DFT results

The yttrium self-interstitial in rhombohedral RbYO₂ [R3̄m, no. 166] (in the growth that favours it most) was studied in r2SCAN with HSE06 band edges (remark: further charges may be stable), where its defect formation energy at the valence band maximum (q = +3) equals -3.53 eV and its defect formation energy at the valence band maximum (q = +2) equals 0.52 eV.
V on Zr's site in CaZrV2O8 [I-4m2] (in the growth that favours it most) was studied in r2SCAN with HSE06 band edges, where its defect formation energy at the valence band maximum (q = +1) equals 0.34 eV, its defect formation energy at the valence band maximum (q = 0) equals 2.10 eV and its defect formation energy at the valence band maximum (q = -1) equals 4.53 eV.
Interstitial Bi in Bi3TaO7 [P-1] (in the growth that favours it most) was studied in r2SCAN with HSE06 band edges (remark: further charges may be stable), where its defect formation energy at the valence band maximum (q = +2) equals -0.26 eV.
Within r2SCAN with HSE06 band edges, a magnesium-on-silver antisite in tetragonal Ag₂MgGeO₄ [I4̄, no. 82] (site 2a at 0 0 0, in equilibrium with the phases into which the crystal would decompose) (remark: further charges may be stable) is found to have a defect formation energy at the valence band maximum (q = +1) of -0.47 eV.
Within r2SCAN with HSE06 band edges, Mn on Ge's site in chalcopyrite CdGeP2 [I-42d] (in the growth that favours it most) is found to have a defect formation energy at the valence band maximum (q = +1) of 1.05 eV and a defect formation energy at the valence band maximum (q = 0) of 1.29 eV.
Substitutional vanadium on the antimony site in monoclinic Sr₂SmSbO₆ [P2₁/c, no. 14] (in the growth that favours it most) was studied in r2SCAN with HSE06 band edges (remark: further charges may be stable), where its defect formation energy at the valence band maximum (q = +3) equals -0.31 eV, its defect formation energy at the valence band maximum (q = +1) equals 0.47 eV, its defect formation energy at the valence band maximum (q = 0) equals 1.53 eV, its defect formation energy at the valence band maximum (q = -1) equals 4.87 eV and its defect formation energy at the valence band maximum (q = -2) equals 9.11 eV.
Within r2SCAN with HSE06 band edges, Co on Zr's site in monoclinic ZrO2 [P21/c] (in the growth that favours it most) is found to have a defect formation energy at the valence band maximum (q = +3) of 0.35 eV, a defect formation energy at the valence band maximum (q = +2) of 0.77 eV and a defect formation energy at the valence band maximum (q = +1) of 1.65 eV.
Interstitial Ga in Ca6GaN5 [P63/mcm] (in the growth that favours it most) was studied in r2SCAN with HSE06 band edges (remark: further charges may be stable), where its defect formation energy at the valence band maximum (q = +2) equals -0.29 eV.
Substitutional oxygen on the nitrogen site in tetragonal thorium nitride bromide [P4/nmm, no. 129] (in the growth that favours it most) was studied in r2SCAN+rVV10 with HSE06 band edges (remark: further charges may be stable), where its defect formation energy at the valence band maximum (q = 0) equals 0.36 eV.
Substitutional chlorine on the oxygen site in triclinic CsCa(N₃)₃·H₂O [P1̄, no. 2] (in equilibrium with the phases into which the crystal would decompose) was studied in r2SCAN with HSE06 band edges, where its defect formation energy at the valence band maximum (q = +1) equals 0.41 eV.
Substitutional nickel on the tungsten site in monoclinic Sr₂CaWO₆ (in the growth that favours it most) was studied in r2SCAN with HSE06 band edges (remark: further charges may be stable), where its defect formation energy at the valence band maximum (q = +1) equals 1.60 eV, its defect formation energy at the valence band maximum (q = 0) equals 2.87 eV, its defect formation energy at the valence band maximum (q = -1) equals 4.08 eV, its defect formation energy at the valence band maximum (q = -2) equals 5.79 eV, its defect formation energy at the valence band maximum (q = -3) equals 9.58 eV and its defect formation energy at the valence band maximum (q = -4) equals 13.74 eV.
Within r2SCAN with HSE06 band edges, substitutional lanthanum on the barium site in pabstite (BaSnSi₃O₉) (in the growth that favours it most) (remark: further charges may be stable) is found to have a defect formation energy at the valence band maximum (q = +1) of -2.56 eV and a defect formation energy at the valence band maximum (q = -1) of 6.98 eV.
Substitutional manganese on the zinc site in defect chalcopyrite zinc gallium selenide (in the growth that favours it most) was studied in r2SCAN with HSE06 band edges (remark: further charges may be stable), where its defect formation energy at the valence band maximum (q = +2) equals 0.46 eV, its defect formation energy at the valence band maximum (q = +1) equals 0.11 eV and its defect formation energy at the valence band maximum (q = 0) equals 0.01 eV.
Within r2SCAN with HSE06 band edges, a niobium-on-arsenic antisite in tetragonal NbO(AsO₄) [P4/n, no. 85] (in the growth that favours it most) is found to have a defect formation energy at the valence band maximum (q = 0) of 0.63 eV.
Substitutional aluminum on the zinc site in trigonal MgZn₇O₈ [P3m1, no. 156] (site 3d at 0.83 0.17 0.5, in the growth that favours it most) was studied in r2SCAN with HSE06 band edges (remark: further charges may be stable), where its defect formation energy at the valence band maximum (q = 0) equals 0.41 eV.
K on Sc's site in KScO2 [R-3m] (in the growth that favours it most) was studied in r2SCAN with HSE06 band edges (remark: further charges may be stable), where its defect formation energy at the valence band maximum (q = -1) equals 4.19 eV and its defect formation energy at the valence band maximum (q = -2) equals 5.88 eV.
Substitutional tungsten on the tantalum site in tetragonal lutetium tantalate [I4₁/a, no. 88] (in the growth that favours it most) was studied in r2SCAN with HSE06 band edges, where its defect formation energy at the valence band maximum (q = +1) equals -3.49 eV, its defect formation energy at the valence band maximum (q = 0) equals 0.60 eV and its defect formation energy at the valence band maximum (q = -1) equals 5.27 eV.
Gd on Cd's site in Cd3BeS4 [P-43m] (in the growth that favours it most) was studied in r2SCAN with HSE06 band edges, where its defect formation energy at the valence band maximum (q = +1) equals -0.74 eV and its defect formation energy at the valence band maximum (q = 0) equals 1.98 eV.
Within r2SCAN with HSE06 band edges, substitutional nitrogen on the oxygen site in langasite-type La₃Ga₅SnO₁₄ (site 6g at 0.08 0.23 0.76, in the growth that favours it most) (remark: By its imaginary polar vibration the perfect crystal would distort at 0 K, and these numbers are for the undistorted form) is found to have a defect formation energy at the valence band maximum (q = +2) of -0.44 eV.
Substitutional aluminum on the scandium site in bixbyite scandium oxide (site 8a at 0 0 0, in the growth that favours it most) was studied in r2SCAN with HSE06 band edges, where its defect formation energy at the valence band maximum (q = +2) equals -0.07 eV, its defect formation energy at the valence band maximum (q = +1) equals -0.02 eV and its defect formation energy at the valence band maximum (q = 0) equals 0.65 eV.
Within r2SCAN with HSE06 band edges, substitutional calcium on the lithium site in monoclinic Li₄SeO₅ [C2/c, no. 15] (site 8f at 0.11 0.17 0.44, in the growth that favours it most) (remark: further charges may be stable) is found to have a defect formation energy at the valence band maximum (q = +1) of -0.78 eV.
Within r2SCAN with HSE06 band edges, hydrogen at an interstitial site in tetragonal Zn₂OS [I4̄2d, no. 122] (in the growth that favours it most) is found to have a defect formation energy at the valence band maximum (q = 0) of 2.04 eV.
Substitutional chlorine on the oxygen site in gurimite (barium orthovanadate) (site 6c at 0 0 0.33, in the growth that favours it most) was studied in r2SCAN with HSE06 band edges (remark: further charges may be stable), where its defect formation energy at the valence band maximum (q = +1) equals -1.49 eV.
The silicon self-interstitial in chalcopyrite zinc silicon phosphide [I4̄2d, no. 122] (in the growth that favours it most) was studied in r2SCAN with HSE06 band edges, where its defect formation energy at the valence band maximum (q = +4) equals 1.95 eV and its defect formation energy at the valence band maximum (q = +3) equals 2.08 eV.
O on F's site in VOF3 [P21/c] (site 4e at 0.15 0.64 0.05, in equilibrium with the phases into which the crystal would decompose) was studied in r2SCAN+rVV10 with HSE06 band edges, where its defect formation energy at the valence band maximum (q = +1) equals -0.17 eV.
Within r2SCAN+rVV10 with HSE06 band edges, the boron self-interstitial in monoclinic Tl₃BSe₃ [P2₁/m, no. 11] (in the growth that favours it most) (remark: further charges may be stable) is found to have a defect formation energy at the valence band maximum (q = +3) of 1.63 eV, a defect formation energy at the valence band maximum (q = +2) of 1.82 eV, a defect formation energy at the valence band maximum (q = +1) of 1.95 eV, a defect formation energy at the valence band maximum (q = 0) of 2.48 eV and a defect formation energy at the valence band maximum (q = -1) of 3.33 eV.
Within r2SCAN+rVV10 with HSE06 band edges, substitutional gadolinium on the yttrium site in orthorhombic yttrium(III) selenide [Fddd, no. 70] (site 16g at 0.12 0.12 0.38, in the growth that favours it most) is found to have a defect formation energy at the valence band maximum (q = 0) of 0.08 eV.
Within r2SCAN+rVV10 with HSE06 band edges, substitutional gadolinium on the antimony site in monoclinic antimony selenide [C2/m, no. 12] (site 4i at 0.3 0 0.86, in the growth that favours it most) is found to have a defect formation energy at the valence band maximum (q = 0) of 0.04 eV.
Oxygen at an interstitial site in diamond cubic silicon [Fd3̄m, no. 227] (in the growth that favours it most) was studied in r2SCAN with HSE06 band edges (remark: further charges may be stable), where its defect formation energy at the valence band maximum (q = 0) equals 1.73 eV.
Within r2SCAN with HSE06 band edges, substitutional europium on the zinc site in zinc blende ZnS (in the growth that favours it most) is found to have a defect formation energy at the valence band maximum (q = 0) of 1.80 eV.
The molybdenum self-interstitial in orthorhombic Mg₃MoN₄ [Pmn2₁, no. 31] (in equilibrium with the phases into which the crystal would decompose) was studied in r2SCAN with HSE06 band edges (remark: further charges may be stable), where its defect formation energy at the valence band maximum (q = +6) equals -1.84 eV, its defect formation energy at the valence band maximum (q = +5) equals -1.89 eV, its defect formation energy at the valence band maximum (q = +4) equals -1.91 eV and its defect formation energy at the valence band maximum (q = +3) equals -0.73 eV.
Within r2SCAN+rVV10 with HSE06 band edges, substitutional silicon on the aluminum site in orthorhombic CH₁₀AlFN₂O₆P₂ [Cmcm, no. 63] (in equilibrium with the phases into which the crystal would decompose) is found to have a defect formation energy at the valence band maximum (q = 0) of 3.20 eV.